* BSG oxide with a 4:15 B-to-Si atomic ratio (simulation cell Si30B8O72), reaction B-O + HF → B-F + H-O of one molecule with one B-O bond, at one 1.38 Å bond picked for a low product, with the attacked B bonded to 3 O, and the leaving O to 2 B at an angle of 130° to the bond, at the transition state: r²SCAN+rVV10 (remark: the glass is a bond-switching model) q_Bader(attacked B) 2.44 e, Bader charge of the leaving oxygen -1.56 e, AIM charge on the fluorine atom from the reactant molecule -0.77 e, AIM charge on the hydrogen atom being transferred 0.70 e
* the aqueous oxidation of the Ge-H bond of GeH(GeH3)F-H (a cluster model of germanium) by peracetic acid, 3 further explicit waters, etchant at 1 mol/L, multistep oxidation: r²SCAN-D4/SMD//B3LYP-D4 (remark: this method missed its lab check; B3LYP-D4 and ωB97M-V disagree, so the saddle may be misplaced; ωB97M-V's barriers for Ge and SiGe are far above those from measured etch rates) Gibbs free energy barrier at 25 °C (largest rise from the reactants or any preceding minimum) 65.9 kJ mol⁻¹, log10 k (Eyring, per bond, k in s⁻¹, 25 °C, 1 M etchant) 1.2
* Ga dangling bond (backed by three N) with Si in place of the Ga near the interface of Al2O3 on Al0.25Ga0.75N(0001), 0.8 Å deep in Al0.25Ga0.75N, interface 1, Ga-face (0001) Al0.25Ga0.75N/Al2O3: r²SCAN (remark: one site in one model; the defect moves or rebonds away from this site; its depth differs with its charge; the same calculation in HSE06 missed its lab check) ε(+2/+1) − E_VBM, Al0.25Ga0.75N 1.62 eV
* the gas-phase dissociative ionization e⁻ + Se(NMe2)(OH) → Se(OH) + NMe2⁺ + 2 e⁻: B2GP-PLYP-D3(BJ)//ωB97X-D3(BJ) (remark: not checked against measurements; a ground state's spin is unsure; the ion is taken intact, though it has a lower isomer) thermodynamic threshold energy at 0 K 11.06 eV
* amorphous 3:1:2 indium-gallium-zinc oxide, O atom (bonded to 1 In, 1 Ga and 1 Zn at 1.94 to 2.16 Å), quenched, defect-free, sample ID 2: LAK on r²SCAN geometries (remark: such values missed their lab check; a learned potential made the glass) ¹⁷O quadrupolar coupling constant C_Q -3.78 MHz
* gas-phase dissociation PMe2(SMe) → PMe2 + SMe: CCSD(T)//ωB97X-D3(BJ) (remark: not checked against measurements) BDE at 0 K 2.85 eV
* cleavage of a bond to H in SiH2OCH(CH2N(CH3)2)(CH3)* forming SiHOCH(CH2N(CH3)2)(CH3)* and H* on δ-Ni2Si(100) with Ni termination (lattice constants b < a < c): harmonic transition-state theory on RPBE//rev-vdW-DF2 decadic logarithm of the forward rate coefficient in s⁻¹ at 200 °C 9.1, decadic logarithm of the forward rate coefficient in s⁻¹ at 300 °C 9.8, decadic logarithm of the forward rate coefficient in s⁻¹ at 400 °C 10.3, log10 of the reverse rate constant in s⁻¹ at 300 °C, per site at unit coverages 11.4
* rutile-type TiO2 with 2 substitutional Ga on the Ti sublattice and 1 vacancy on the O sublattice per 8-formula-unit cell, coherent epitaxial (101) film on MoO2, most stable of the arrangements tested, P1 structure, in the ideal rutile frame: PBEsol on r²SCAN+rVV10 geometries (remark: not checked against measurements; for one orientation of the dopants) site-averaged aa component of the O Born effective charge tensor -2.39 e, site-averaged b-axis Born effective charge of oxygen -2.66 e, mean Born effective charge Z*cc of O -3.10 e
* the aqueous oxidation of the Si-Ge bond of SiH(SiH3)2-GeH3 (a cluster model of SiGe) by H2O2, 3 further explicit waters, etchant at 1 mol/L, multistep oxidation: PBE0-D3(BJ)/SMD//B3LYP-D4 (remark: this method missed its lab check; the change with temperature is unreliable; ωB97M-V's barriers for Ge and SiGe are far above those from measured etch rates) log10 k (Eyring, per bond, k in s⁻¹, 80 °C, 1 M etchant) -7.0
* B2H6/α-quartz SiO2(0001), geminal silanol density 9.7 nm⁻², molecular adsorption, coverage 0.70 nm⁻²: rev-vdW-DF2//r²SCAN+rVV10 (remark: the same calculation in r2SCAN+rVV10 missed its lab check) Ead (negative values indicate attraction to the surface) -0.21 eV
* anatase TiO2 with 1 Sc for Ti and 1 F for O in 16 formula units, lowest arrangement found, stress-free, space group Pmm2: DD-PBE0 on r²SCAN+rVV10 geometries (remark: not checked against measurements) theoretical energy band gap 3.61 eV
* aqueous-phase scission of the Si-O linkage by HF with H3O⁺ in the Si(OSiH3)(CH3)2-OSiH3 cluster representing a low-κ organosilicate dielectric, adduct-free direct pathway, 1 M etchant as a preformed complex, 3 added explicit waters: PBE0-D3(BJ)/SMD//B3LYP-D4 (remark: this method missed its lab check) Gibbs free energy barrier at 25 °C (largest rise from the reactants or any preceding minimum) 84.6 kJ mol⁻¹, log10 of the Eyring rate constant per bond (s⁻¹) at 25 °C and 1 M preassociated etchant -2.0
* m-ZrO2 (111) slab in vacuum (P21/c, 5 cation layers), 4 H2O adsorbed on each surface per 49 Å² cell: one-shot HSE06 on r²SCAN+rVV10 orbitals and geometries (remark: not checked against measurements; sensitive to the arrangement of H; the k-mesh can miss a band edge) electron affinity (EA) based on the bulk conduction band edge, averaged over the top and bottom surfaces 1.83 eV
* hydroxylated monoclinic HfO2(-111), with 2.3 terminal OH and 2.3 bridging OH per nm², surface Hf atom (bonded to 6 O, and to I of the adsorbate; 1.6 Å below the adsorbate-free surface's top heavy atom) beside intact adsorbed EtI, coverage 0.76 per nm²: HSE06 ΔSCF on r²SCAN+rVV10 geometries (remark: its lab check passed, but had no case like this; its calibration, in a metal, may not carry over; less sure for a transition metal in a compound) Hf 4f7/2 core-electron binding energy (CEBE) from the adsorbate-free substrate's vacuum level on a scale anchored to one measured line 21.56 eV
* silicon, Se_Si center: DD-RSH-CAM zero-phonon line for electron capture in charge state +2 0.65 eV
* aqueous conversion of [Cu(C3H4N2)(OH)(H2O)3]⁺ (square pyramidal, doublet, ligand bound by 1 ring N, protonated at ring N) to [Cu(C3H4N2)(OH)(H2O)2]⁺ (square planar, doublet, ligand bound by 1 ring N, protonated at ring N), balanced by liquid water; ligand, in any protonation state: pyrazole: ωB97M-V/SMD//B3LYP-D4 with no outer waters (remark: not checked against measurements) standard Gibbs energy change (ΔG°, 25 °C) 5.1 kJ mol⁻¹
* reaction Ru(Me-amd)2(CO)2(g) + 3 [AlH(CH3)2]2(g) → RuAl6(s) + 2 CH3CHNCH3(g) + CH2NH(g) + HCN(g) + 2 CO(g) + 3 H2(g) + 12 CH3(g), Me-amd: N,N'-dimethylacetamidinate: r²SCAN+rVV10//rev-vdW-DF2 (remark: this method missed its lab check, putting depositions too far uphill) reaction energy (electronic) 24.56 eV, reaction free energy at 200 °C with each gas at 1 bar 11.67 eV, reaction free energy at 300 °C with each gas at 1 bar 9.33 eV, reaction free energy at 400 °C with each gas at 1 bar 7.02 eV
* fluorinated alpha-Al2O3(0001), 15.3 F/nm², reaction Al* + 3 F* + Hacnac(g) → Al vacancy + AlF2(acnac)(g) + HF(g) (acnac = 4-iminopent-2-en-2-olate) at a top Al atom (originally bonded to 3 O and 3 F), simulation cell with a 1.37 nm² cross-section parallel to the surface: ωB97M-V//r²SCAN+rVV10 (remark: r2SCAN+rVV10 missed its lab check on which materials etch) overall reaction energy per atom removed 3.60 eV
* amorphous 1:3:2 indium-gallium-zinc oxide, O atom (of a hydroxyl; neighbours Zn at 1.98 Å (which has 4 O), Ga at 2.08 Å (5 O), In at 2.21 Å (5 O); H at 1.016 Å; 1.02 Å from the defect) at interstitial H (charge -1; as a hydroxyl; nearest metals Zn at 2.2 Å, Ga at 2.5 Å, Ga at 2.7 Å, In at 2.8 Å and Ga at 3.0 Å): HSE06 on r²SCAN geometries (remark: such values missed their lab check; a learned potential made the glass; it may ionize in a larger cell; metals trap two of the electrons, and in HSE06 such forms are almost never as stable as charge +1; includes a lasting rearrangement of the glass) ¹⁷O quadrupolar coupling constant C_Q -2.19 MHz, asymmetry ηQ of the quadrupole coupling tensor 0.82
* Cl + Nb system (two neutral atoms in free space), lowest-energy electronic solution found, vs. two non-interacting atoms: scalar-relativistic r²SCAN (remark: not checked against measurements) V(r = 2 Å) -3.610 eV
* oxygen adatom on a free-standing MoSe2 monolayer, coverage of 0.66 × 10¹⁴ cm⁻²: r²SCAN+rVV10 E_def,surf 0.80 eV, adsorbate-slab interaction energy, excluding deformation energies -3.54 eV, adsorption energy contribution from nonlocal vdW correlation -0.14 eV, adsorption-induced change in zero-point energy 0.11 eV, highest-frequency harmonic mode of the adsorbate 716 cm^-1
* gaseous CuCl(thf), thf: tetrahydrofuran: PBE0-D3(BJ) molecular dipole moment 9.43 D, energy of the highest occupied molecular orbital -6.47 eV, theoretical HOMO-LUMO energy gap 5.71 eV, zero-point energy (ZPE) 316.4 kJ mol⁻¹, standard molar entropy at 298 K 395 J/(mol K), harmonic ν̃ of the most intense IR band 949 cm^-1
* β-Si3N4(0001) with 6.0 OH/nm² and 6.0 NH/nm², reaction Ru(tmm)(CO)3 → Ru(tmm)(CO)2* + CO (Ru(tmm)(CO)3 = tricarbonyl(trimethylenemethane)ruthenium) at a full inhibitor layer of (dimethylamino)trimethylsilane (bound by SiMe3(NMe2) + H* → SiC3H9* + C2H7N; 2.0 per nm²), less one molecule per cell,, at a gas pressure of 10 Pa, in a 1.50 nm² simulation cell: transition-state theory on rev-vdW-DF2//r²SCAN+rVV10 (remark: not checked against measurements; the slab has a lower form; with estimated vibrations) EA (Arrhenius) for volatile product desorption at 250 °C 0.09 eV, 250 °C desorption rate constant of the gaseous product, as log10(k/s⁻¹) 12.7
* CHCCHCHCCH* → CHCCHCHCC* + H* on Ru(10-11): rev-vdW-DF2 (remark: this method missed its lab check) activation energy (Ea) relative to the adsorbed reactant state 0.59 eV, transition-state energy relative to the gas-phase reactant -6.25 eV
* SiI2N(C(CH3)(NCH3))(CH3)* → SiIN(C(CH3)(NCH3))(CH3)* + I* on Si-terminated RhSi(011) (MnP-type, b < a < c): r²SCAN+rVV10//rev-vdW-DF2 (remark: not checked against measurements) energy of reaction with all species adsorbed separately -0.70 eV
* polar orthorhombic (Pca21) Hf0.5Zr0.5O2 with Be on 3.12% of the cation sites and compensating vacancies on 1.56% of the O sites, (111) film at +2% biaxial strain, one quasi-random Zr16Hf15BeO63 cell, single domain, axis 1 the long one and 3 along the polarization as counted from fluorite: r²SCAN (remark: not checked against measurements) elastic modulus C11 253 GPa, elastic modulus C22 369 GPa, elastic modulus C33 364 GPa, elastic modulus C23 111 GPa, elastic modulus C13 66 GPa, elastic modulus C12 93 GPa
* reaction Rh(acac)3* → Rh(acac)2* + acac* on Rh(111) precovered with 3.8 NH per nm², 1.57 nm² cell, acac: acetylacetonate: harmonic transition-state theory on RPBE//rev-vdW-DF2 (remark: only an estimate, as no saddle converged; may be too fast, as any rise to the separated fragments isn't counted; the reactant is unbound in this method, so this means little) decadic logarithm of the forward rate coefficient in s⁻¹ at 200 °C 3.3, decadic logarithm of the forward rate coefficient in s⁻¹ at 300 °C 5.1, decadic logarithm of the forward rate coefficient in s⁻¹ at 400 °C 6.3
* gas-phase dissociative electron attachment e⁻ + RuCpMe(CO)2 → RuCpMe(CO)⁻ + CO: r²SCAN-D4//ωB97X-D3(BJ) (remark: not checked against measurements) thermodynamic threshold energy at 0 K 0.96 eV
* non-crystalline InGaZnO4 formed by cooling at 270 kelvin per picosecond, In atom (neighbours O at 2.11, 2.19, 2.21, 2.23 and 2.41 Å; H at 1.76 Å; nearest metal Ga at 3.01 Å; 1.76 Å from the defect) at interstitial H (charge -1; as H on metal; nearest metals In at 1.8 Å, In at 2.8 Å, Zn at 3.1 Å, Ga at 3.1 Å and Zn at 3.3 Å): r²SCAN (remark: such values missed their lab check, which had only other elements; a learned potential made the glass; usually not the lowest form at this charge) C_Q(¹¹⁵In) -320 MHz, asymmetry ηQ of the quadrupole coupling tensor 0.21
* HF adsorbed on Si-terminated TaSi2(10-12): rev-vdW-DF2 (remark: this method missed its lab check on binding energies) harmonic ΔG_ads at 200 °C, 10 Pa 0.70 eV, harmonic ΔG_ads at 300 °C, 10 Pa 0.88 eV, harmonic ΔG_ads at 400 °C, 10 Pa 1.06 eV
* H3PO4-induced Si–N bond rupture in SiH3–NHSiH3 (a model compound for polysilazane or hydrogen-rich nitride) in aqueous media, 3 additional explicit water molecules, 1 M etchant, direct pathway without adduct formation: PBE0-D3(BJ)/SMD//B3LYP-D4 (remark: this method missed its lab check; ωB97M-V's Si-N barriers are far below those from measured etch rates) Gibbs free energy barrier at 25 °C (largest rise from the reactants or any preceding minimum) 51.8 kJ mol⁻¹, log10 k (Eyring, per bond, k in s⁻¹, 25 °C, 1 M etchant) 3.7
* the reaction cyclo[C(CHCH2)CHCHCHCH]* → cyclo[C(CCH2)CHCHCHCH]* + H* on Ru/Si-terminated CsCl-type RuSi(110): harmonic transition-state theory on r²SCAN+rVV10//rev-vdW-DF2 (remark: the same calculation in rev-vdW-DF2 missed its lab check on barriers; the barrier may be too low, as DFT didn't follow the whole path) decadic logarithm of the forward rate coefficient in s⁻¹ at 200 °C 0.6, decadic logarithm of the forward rate coefficient in s⁻¹ at 300 °C 2.8, decadic logarithm of the forward rate coefficient in s⁻¹ at 400 °C 4.4, log10 of the reverse rate constant in s⁻¹ at 300 °C, per site at unit coverages 5.0